{"formula": "zinc-blende InP", "sg": "F-43m", "observed": "hole mass = 0.64 m_e (weighted average)", "xc": "LDA", "m_h* (harmonic average over directions) [m₀]": 0.101}
{"formula": "zinc-blende BP", "sg": "F-43m", "case": "at 8 GPa", "xc": "GGA-PBE", "m_h* (harmonic average over directions) [m₀]": 0.282}
{"formula": "NaN3", "sg": "R-3m", "xc": "r²SCAN", "m_h* (harmonic average over directions) [m₀]": 2.215}
{"formula": "B2NP", "sg": "I-42d", "case": "biaxially strained by +0.5% in the (110) plane", "xc": "vdW-DF-C09", "m_h* (harmonic average over directions) [m₀]": 0.719}